Simulation summary

Compound & Space group & Case & Theory & Remark & Result \\
\hline
AlN (aluminum nitride) & P6$_3$mc, hexagonal & (10$\bar{1}$0) cleavage through a layer of substitutional P on N sites, wurtzite structure, 1.62 P per nm² or 1 per 4 primitive cells of the plane, neutral cell, cut between atomic planes 1.79 Å apart, with Al and N outermost on both sides, with P on the relaxed surface after cleaving & r²SCAN & - & Bader charge on P -2.12 e; shortest P-Al interatomic distance 2.228 Å; signed perpendicular distance Δz of P above the outermost atom of the host 0.87 Å \\
initially clean a-Al$_2$O$_3$ after O → 2 Cl exchange at 7.2 O sites per nm² & - & reaction O(surface) + 2 HCl(g) → 2 Cl(surface) + H2O(g), 1.11 nm² cell & RPA@PBEsol//r2SCAN+rVV10 & not checked against measurements; a rebuilt layer, which a real surface needn't reach; one patch of a glass that a learned potential made & avg. reaction energy, zero to current coverage -0.45 eV \\
isolated neutral Mg–Br diatomic system & - & lowest electronic state found, relative to the separate atoms & scalar-relativistic PBE0 & not checked against measurements; the basis may hold a barely bound electron too tightly & E$_{int}$ at R = 0.6 Å 506.6 eV \\
reaction NiCp(NO)* → Ni(cyclo[CCHCHCHCH])(NO)* + H* on Ni(111) & - & - & r2SCAN+rVV10//rev-vdW-DF2 & this method puts whole depositions too far uphill; a ligand is bound by another atom than usual & ΔE$_{rxn}$ (species adsorbed separately) -0.47 eV \\
the aqueous equilibrium [Ag(H2O)5]⁺ + C3H4N2 ⇌ [Ag(C3H4N2)(H2O)3]⁺ + 2 H2O & - & ligand, in any protonation state: pyrazole & DLPNO-CCSD(T)/CBS//B3LYP-D4 plus ωB97M-V/SMD solvation with no outer waters & the same calculation in ωB97M-V/SMD missed its lab check; the method's mean absolute error on like measurements is 9.5 log units; a structure keeps a stray imaginary mode & lg K for complex formation at 25 °C 4.5 \\
gaseous SiH2F & - & name: fluorosilyl radical & CCSD(T)//ωB97X-D3(BJ) & not checked against measurements & vertical IP 9.09 eV; vertical first electron affinity 0.89 eV; anion VDE 2.01 eV \\
amorphous SiOCN with 11 at.% H (Si$_{40}$O$_{40}$N$_{18}$C$_{10}$H$_{14}$ model) & - & reaction Si-N + NH3 → Si-NH2 + H-N of one molecule with one Si-N bond, at one 1.77 Å bond picked as typical, with the attacked Si bonded to 1 O and 3 N, and the leaving N to 3 Si at angles of 119° and 122° to the bond, at the transition state & r2SCAN+rVV10 & the glass is a bond-switching model; the highest of 2 saddles & net Bader charge of the silicon atom under attack 3.08 e; net atomic charge of the leaving N from Bader analysis -2.10 e; Bader charge of the molecule-derived N -1.54 e; Bader charge on the transferred H atom 0.49 e \\
OH adsorbed on W(110), with half a layer of O in threefold hollows (2×1) & - & coverage 0.88 per nm², intact & rev-vdW-DF2 & not checked against measurements & adsorption energy E$_{ads}$ (negative = exothermic) -4.27 eV \\
gas-phase dissociative attachment (e + Re(OH)$_3$ → OH⁻ + Re(OH)$_2$) & - & - & r2SCAN-D4//ωB97X-D3(BJ) & not checked against measurements; includes a large, rough spin-orbit shift; a ground state's spin is unsure & 0 K thermochemical threshold energy 2.75 eV \\
interstitial H near a-SiO$_2$ on a-InGaZnO$_4$, model 2 & - & 3.5 Å into the amorphous InGaZnO4 from interface 2, bonded to 1 O at charge +1, bonded to 1 Ga + 1 In at charge -1 & HISS & one site in one model; one charge is only metastable; a charge may be bound only by the small cell; its depth differs with its charge; the same calculation in HSE06 missed its lab check & ε(+1/0) − E$_{VBM}$, a-InGaZnO$_4$ 7.46 eV \\
gas-phase reaction Hf(NEt2)4 → Hf(NEt2)3 + NEt2 & - & - & ωB97M-V//PBE0-D3(BJ) & not checked against measurements & bond dissociation energy at 298 K (as an enthalpy) 398.0 kJ mol⁻¹; Gibbs free energy of reaction at 298 K and 1 bar 335 kJ mol⁻¹; Gibbs free energy of reaction at 500 K and 1 bar 291 kJ mol⁻¹; Gibbs free energy of reaction at 700 K and 1 bar 248 kJ mol⁻¹ \\
amorphous SiO2 with 4.1 OH per nm² & - & dimethylbis(methylcyclopentadienyl)hafnium adsorbed, 1.45 nm² cell, gas at 10 Pa & transition-state theory on r2SCAN+rVV10 & not checked against measurements; one patch of a glass that a learned potential made; the slab has a lower form & lg θ$_{eq}$ for molecular adsorption at 250 °C, with no reactions considered -4.3 \\
non-crystalline TiO$_2$ with 4.1 surface OH groups per square nanometer & - & MoCl5 adsorbed on a full inhibitor layer of butanethiol (bound by BuSH + OH* → C4H9S* + H2O; 2.7 per nm²), 1.46 nm² cell, gas at 10 Pa & transition-state theory on r2SCAN+rVV10 & not checked against measurements; one patch of a glass that a learned potential made; with estimated vibrations & lg θ$_{eq}$ for molecular adsorption at 400 °C, with no reactions considered -3.0 \\
oxygen at the coincidence-lattice interface of molybdenum (110) with the tantalum-terminated (0001) face of WC-type TaN & - & one solute atom per 1.05 nm², matched at 15:14 surface cells, rotated by 0.4°, TaN strained by 1.4% and -0.7% & r²SCAN & not checked against measurements; an idealized interface, with no sites tried inside the TaN; the host has moments that may be an artifact & fracture-surface segregation energy of an interstitial solute relative to bulk Mo, solute on the TaN side (negative if bound) -5.53 eV \\
isolated neutral As–Bi diatomic system & - & lowest electronic state found, relative to the separate atoms & scalar-relativistic Hartree-Fock & not checked against measurements & E$_{int}$ at R = 0.8 Å 626.4 eV; E$_{int}$ at R = 0.9 Å 386.8 eV; E$_{int}$ at R = 1 Å 242.0 eV \\
bare C54-TiSi2(001) & - & reaction Hf(NMe2)4 → Hf(NMe2)3* + NMe2* (Hf(NMe2)4 = tetrakis(dimethylamido)hafnium) at a full inhibitor layer of (dimethylamino)trimethylsilane (bound by SiMe3(NMe2) → SiC3H9* + C2H6N*; 1.3 per nm²), less one molecule per cell,, 1.57 nm² cell, gas at 10 Pa & transition-state theory on optB88-vdW//r2SCAN+rVV10 & not checked against measurements; the slab has a lower form; with estimated vibrations & Arrhenius parameter E$_a$ for the rate constant from the adsorbed state at 250 °C 0.18 eV; log k (base 10, k in s⁻¹) for the surface reaction from the adsorbed state at 250 °C 11.3; decadic logarithm of the reverse reaction rate constant, k in s⁻¹, at 250 °C 8.2; log10 of the site-normalized forward reaction rate in s⁻¹ at 250 °C, treating the reaction as irreversible 4.1 \\